Simulation summary

BaV2CoO8 [P-3, no. 147]; SevenNet-0 (machine-learned potential) (remark: doubtful: it relaxed to a cell whose proportions differ from the given one's by over 8%; without LO-TO splitting); ω_max(Γ): 839 cm-1
TaV5C6 [C2/m, no. 12]; PET-OMAD-S (machine-learned potential) (remark: without LO-TO splitting); ω_max(Γ): 776 cm-1
MgY5Sc4 [P4/mmm, no. 123]; PBEsol (remark: without LO-TO splitting); ω_max(Γ): 214 cm-1
Zn2In2O5 [R3m, no. 160]; PBEsol (remark: without LO-TO splitting); ω_max(Γ): 679 cm-1
Ni3Cu2Al5 [Cmmm]; PBEsol (remark: without LO-TO splitting); ω_max(Γ): 349 cm-1
Fr2BiF6 [P-3m1, no. 164]; PBEsol (remark: without LO-TO splitting); ω_max(Γ): 452 cm-1
CsCrSe2 [R-3m, no. 166]; PBEsol (remark: without LO-TO splitting); ω_max(Γ): 249 cm-1
Y2GaSi2 [Immm, no. 71]; PBEsol (remark: without LO-TO splitting); ω_max(Γ): 388 cm-1